Simulation summary

compound & space group & case & theory & remark & result \\
\hline
Mg3Pd6Ag2Au & No. 12 & - & r2SCAN & - & lattice constant a 9.440 Å; lattice constant b 5.843 Å; lattice constant c 6.920 Å; density 9.833 g/cm³; mean distance to the nearest neighbour 2.764 Å; β of the conventional cell 95.94 ° \\
ordered Sn0.5Ge0.5Se0.5Te0.5 & No. 160 & (0001) plane strained biaxially by -1.5% & BEEF-vdW & - & calculated smallest direct gap 0.665 eV \\
RbNiSe2 & No. 119 & - & HSE06 & - & elastic constant C13 14.95 GPa; elastic constant C33 37.19 GPa; elastic constant C44 14.32 GPa; Poisson's ratio (Hill average) 0.257; longitudinal speed of sound in a polycrystal 3.455 km/s; transverse speed of sound in a polycrystal 1.977 km/s \\
ScAl4Sb3P2 & P1 & - & LDA & - & mean electron effective mass 0.54 electron masses \\
beta-HfNBr & - & - & LDA & - & calculated smallest direct gap 2.320 eV \\
K2AgAuTe2 & P-6m2 & - & MACE-MPA-0 (machine-learned potential) & - & elastic constant C44 7.08 GPa; Poisson's ratio (Hill average) 0.279; longitudinal speed of sound in a polycrystal 2.736 km/s; transverse speed of sound in a polycrystal 1.514 km/s; elastic Debye temperature 155.9 K \\
K2TlVSe4 & I-42m & -1% uniaxial strain along [001] & r2SCAN & - & lowest optical phonon at the zone centre (negative if imaginary) 41.35 cm⁻¹ \\
SiBr3 & No. 148 & at 3 GPa & HSE06+D3 & - & calculated band gap 5.13 eV \\
nine-layer rhombohedral BaRuO3 & - & uniaxially strained by -3.6% along [11-20], zero transverse strain & PBEsol & - & energy relative to the unstrained cell 11.37 meV/atom; uniaxial stress, positive in tension -7.878 GPa \\
ordered LiAlTe1.5Se0.5 & No. 5 & - & HSE06 & - & mean distance from Se to its 4 nearest neighbours 2.497 Å; mean distance from Te to its 4 nearest neighbours 2.692 Å \\
ZrInSeS & No. 160 & - & optB88-vdW & - & volume 24.7 Å³ per atom \\
ordered In0.8Ga0.2As0.8Sb0.2 & No. 160 & - & PBEsol & - & volume 28.3 Å³ per atom \\
Ba2ZnCu & No. 123 & with the lattice vectors of Ba2AuCu & PBEsol & doubtful & mean Fermi velocity 3.719 10⁵ m/s \\
Hg3BiClI2 & No. 6 & - & r2SCAN & without LO-TO splitting & highest zone-center phonon frequency 193 cm⁻¹ \\
CsLaS2 & R3m & - & r2SCAN & - & lowest optical phonon at the zone centre (negative if imaginary) 51.06 cm⁻¹; mean lattice thermal conductivity at 300 K 2.712 W/(m K); lattice thermal conductivity across the c axis at 300 K 3.323 W/(m K); lattice thermal conductivity along the c axis at 300 K 1.491 W/(m K); mean lattice thermal conductivity at 300 K with a single isotope of each element 2.716 W/(m K) \\
Pb3ZnS2Se2 & No. 160 & - & SevenNet-0 (machine-learned potential) & - & formation energy -0.49 eV per atom \\
BaPbLu4O8 & No. 38 & - & HSE06 & - & calculated band gap 4.10 eV \\
Cr3Si-type V3As & - & - & r2SCAN & - & volume 13.0 Å³ per atom \\
CoMn & No. 221 & - & HSE06 & doubtful; without LO-TO splitting & highest zone-center phonon frequency 246 cm⁻¹ \\
TlHfS2Cl & No. 11 & uniaxially strained by +3% along [010], zero transverse strain & HISS & - & calculated smallest direct gap 2.647 eV \\
Al5N2P3 & No. 160 & with the lattice vectors of Al5N2As3 & r2SCAN & - & mean distance to the nearest neighbour 2.132 Å; mean distance from the P site to its 4 nearest neighbours 2.342 Å \\
Ca3LaFe4C4 & No. 107 & - & PET-OMat-S (machine-learned potential) & - & shear modulus (Hill average) 48.77 GPa; Young's modulus (Hill average) 114.2 GPa; highest zone-centre vibration of the computed cell 622.8 cm⁻¹; energy of mixing from CaFeC and LaFeC in the P4/nmm structure 3.068 meV/atom; Poisson's ratio (Hill average) 0.171; longitudinal speed of sound in a polycrystal 5.270 km/s \\
NaInSe2 & No. 166 & - & AM05 & - & calculated band gap 1.04 eV \\
ordered Sn2ZnS1.5Se1.5 & No. 156 & with the lattice vectors of Hg4Zn2S3Se3 & r2SCAN & - & lowest optical phonon at the zone centre (negative if imaginary) -63.82 cm⁻¹ \\